- hexagonal LaAuAl (space group P-62m): r2SCAN meta-GGA phonon resistivity ρph perpendicular to c at T = 300 K 87.57 μΩ cm, phonon-limited resistivity along the c axis at 300 K 47.82 μΩ cm, electron-phonon mass enhancement parameter λ 0.476, electron mean free path (EMFP) at 300 K 5.346 nm
- LaTaGe (space group P4/nmm): r2SCAN meta-GGA phonon resistivity ρph perpendicular to c at T = 300 K 37.48 μΩ cm, phonon-limited resistivity along the c axis at 300 K 101.6 μΩ cm, electron-phonon mass enhancement parameter λ 0.410, electron mean free path (EMFP) at 300 K 5.492 nm
- tetragonal TaAu3Al2 (space group P4/mmm): r2SCAN meta-GGA phonon resistivity ρph perpendicular to c at T = 300 K 17.28 μΩ cm, phonon-limited resistivity along the c axis at 300 K 23.15 μΩ cm, electron mean free path (EMFP) at 300 K 7.551 nm
- tetragonal Pt2CdCu (space group P4mm), with the lattice vectors of Pt2AuCu: r2SCAN meta-GGA phonon resistivity ρph perpendicular to c at T = 300 K 4.884 μΩ cm, electron-phonon mass enhancement parameter λ 0.219, electron mean free path (EMFP) at 300 K 16.26 nm
- TaAgAl (space group I4mm), on the lattice of TaPtAl: r2SCAN meta-GGA phonon resistivity ρph perpendicular to c at T = 300 K 19.52 μΩ cm, phonon-limited resistivity along the c axis at 300 K 70.98 μΩ cm, electron-phonon mass enhancement parameter λ 0.488, electron mean free path (EMFP) at 300 K 7.354 nm
- Ti4MoIr3 (space group I4/mmm): r2SCAN meta-GGA phonon resistivity ρph perpendicular to c at T = 300 K 27.14 μΩ cm, phonon-limited resistivity along the c axis at 300 K 48.10 μΩ cm, electron-phonon mass enhancement parameter λ 0.451, electron mean free path (EMFP) at 300 K 5.087 nm
- trigonal YAl2Ge2 (space group P-3m1): DFT (PBEsol) phonon resistivity ρph perpendicular to c at T = 300 K 11.42 μΩ cm, phonon-limited resistivity along the c axis at 300 K 93.23 μΩ cm, electron-phonon mass enhancement parameter λ 0.285, electron mean free path (EMFP) at 300 K 11.17 nm
- tetragonal SrNiGeN (space group P4/nmm): r2SCAN meta-GGA phonon resistivity ρph perpendicular to c at T = 300 K 34.42 μΩ cm, phonon-limited resistivity along the c axis at 300 K 84.29 μΩ cm, electron-phonon mass enhancement parameter λ 0.337, electron mean free path (EMFP) at 300 K 6.840 nm
- tetragonal Ag3Cu (space group I4/mmm), with the lattice vectors of Pd3Cu: DFT (PBEsol) phonon resistivity ρph perpendicular to c at T = 300 K 1.511 μΩ cm, phonon-limited resistivity along the c axis at 300 K 1.412 μΩ cm, electron-phonon mass enhancement parameter λ 0.106, electron mean free path (EMFP) at 300 K 54.62 nm
- tetragonal RhAu2Zn4 (space group I4/mmm): r2SCAN meta-GGA phonon resistivity ρph perpendicular to c at T = 300 K 32.99 μΩ cm, phonon-limited resistivity along the c axis at 300 K 10.37 μΩ cm, electron-phonon mass enhancement parameter λ 0.466, electron mean free path (EMFP) at 300 K 10.49 nm
- CoPtSi4 (space group P4/mmm), at 12 GPa: DFT (PBEsol) phonon resistivity ρph perpendicular to c at T = 300 K 11.73 μΩ cm, phonon-limited resistivity along the c axis at 300 K 15.50 μΩ cm, electron-phonon mass enhancement parameter λ 0.325, electron mean free path (EMFP) at 300 K 13.46 nm
- tetragonal IrRh2 (space group I4/mmm): DFT (PBEsol) phonon resistivity ρph perpendicular to c at T = 300 K 4.834 μΩ cm, phonon-limited resistivity along the c axis at 300 K 5.854 μΩ cm, electron-phonon mass enhancement parameter λ 0.372, electron mean free path (EMFP) at 300 K 8.344 nm